Calculated properties

compound  system  method  remark  result
clean Si(100)-p(2×2) surface with asymmetric dimers  surface Si atom (bonded to 3 Si, and to C of the adsorbate; 0.4 Å below the adsorbate-free surface's top heavy atom) beside intact adsorbed Co(CO)3(NO), at a coverage of 0.85/nm²  HSE06 ΔSCF on r2SCAN+rVV10 geometries  its lab check passed, but had no case like this  Si 2p3/2 XPS binding energy referred to the vacuum level of the surface before adsorption and calibrated to a single measured peak 104.65 eV; XPS chemical shift of Si 2p3/2 from the substrate component 0.36 eV
a-SiO$_{2}$ functionalized with OH at 4.1 groups/nm²  Si atom (in C7H18NSi, which has no bond to the surface; bonded to N and 3 C) of reacted trimethyl(pyrrolidino)silane (turned into C7H18NSi (with H from the slab, with no bond to the surface)), at a coverage of 0.69/nm²  HSE06 ΔSCF on r2SCAN+rVV10 geometries  its lab check passed, but had no case like this; one small patch, and a learned potential made the glass; the surface is metastable, as it has a lower form; other products may be lower  Si 2p3/2 XPS binding energy referred to the vacuum level of the surface before adsorption and calibrated to a single measured peak 107.08 eV; XPS chemical shift of Si 2p3/2 from the substrate component -1.83 eV
amorphous Si3N4 with 4.3 NH2 and 4.3 NH per nm²  surface Si atom (bonded to 4 N, and to N of the adsorbate; 1.7 Å below the adsorbate-free surface's top heavy atom) beside intact adsorbed HNMe2, coverage 0.86 per nm²  r2SCAN ΔSCF on r2SCAN+rVV10 geometries  its lab check passed, but had no case like this; one small patch, and a learned potential made the glass; the surface is metastable, as it has a lower form  Si 2p3/2 XPS binding energy referred to the vacuum level of the surface before adsorption and calibrated to a single measured peak 105.40 eV; XPS chemical shift of Si 2p3/2 from the substrate component 0.17 eV; initial-state part of BE(Si 2p3/2) − BE(substrate Si 2p3/2) 0.22 eV; final-state relaxation term in BE(Si 2p3/2) − BE(substrate Si 2p3/2) -0.05 eV
pristine (0001) facet of α-phase Al$_{2}$O$_{3}$  Si atom (bonded to 3 H and N; one of 2 alike) of intact adsorbed trisilylamine, at a coverage of 0.73/nm²  r2SCAN ΔSCF on r2SCAN+rVV10 geometries  its lab check passed, but had no case like this; at best metastable, as a reacted form is lower  Si 2p3/2 XPS binding energy referred to the vacuum level of the surface before adsorption and calibrated to a single measured peak 106.32 eV
bare NiSi (010) substrate (Pnma axes, b < a, c)  surface Si atom (bonded to 4 Ni and Si, and to F of the adsorbate; 0.1 Å above the adsorbate-free surface's top heavy atom) beside reacted BF3 (split into BF2 (on Si) and F (on Si)), at a coverage of 0.89/nm²  RPBE ΔSCF on r2SCAN+rVV10 geometries  its lab check passed, but had no case like this; the thin slab distorts; the surface is metastable, as it has a lower form; other products may be lower  Si 2p3/2 XPS peak position on a Fermi-referenced binding-energy scale calibrated with one measured line 100.08 eV; XPS chemical shift of Si 2p3/2 from the substrate component 0.41 eV
uncovered (111) face of CoSi$_{2}$ with a terminal silicon–cobalt–silicon trilayer  surface Si atom (bonded to 3 Co and Si, and to N of the adsorbate; level with the adsorbate-free surface's top heavy atom) beside intact adsorbed Sn(NMe2)4, at a coverage of 0.91/nm²  r2SCAN ΔSCF on r2SCAN+rVV10 geometries  its lab check passed, but had no case like this; partly dissociated, with a bond stretched by over 18%; at best metastable, as a reacted form is lower  Si 2p3/2 XPS peak position on a Fermi-referenced binding-energy scale calibrated with one measured line 99.34 eV; XPS chemical shift of Si 2p3/2 from the substrate component -0.05 eV; initial-state part of BE(Si 2p3/2) − BE(substrate Si 2p3/2) 0.03 eV; final-state relaxation term in BE(Si 2p3/2) − BE(substrate Si 2p3/2) -0.08 eV